{"compound": "polar orthorhombic HfO₂", "space_group": "Pca2₁", "system": "silicon-scandium pair (Si_Hf–Sc_Hf), charge 0, spin 1/2, about C1 symmetry, nucleus: Hf with 7 O at 2.01 to 2.65 Å, 2.65 Å from the atom with the most spin, mean of 2 alike", "method": "DD-PBE0 on HSE06 geometries", "remark": "a lower, rearranged state exists; the electron may be partly the host's own", "site spin magnetisation (Voronoi-cell integration) [electrons]": -0.002}
{"compound": "4H-SiC", "system": "carbon-magnesium pair (Cᵢ–Mg_Si), 4H polytype, charge -1, spin 1/2, on the quasi-cubic site of Si, about Cs symmetry, nucleus: Si with 4 C at 1.82 to 1.91 Å, 3.28 Å from the atom with the most spin, mean of 2 alike", "method": "hybrid DFT (HSE06)", "site spin magnetisation (Voronoi-cell integration) [electrons]": 0.006, "atomic s spin population ρs (PAW sphere) [electrons]": 0.001, "d contribution to the site's PAW-sphere spin magnetisation [electrons]": 0.001}